Calculated properties

We ran DFT (r2SCAN) on a Mn substitutional on Co in TiCoNiZn [I-4m2, #119] (1 out of 8) and found that its substitutional energy is 0.96 eV.
We ran hybrid DFT (HSE06) on a Pb substitutional on Sb (4-fold site) in Sr2Ag4BiSb3 [P-4m2, #115] (1 out of 12) (remark: doubtful) and found that its substitutional energy is 0.07 eV.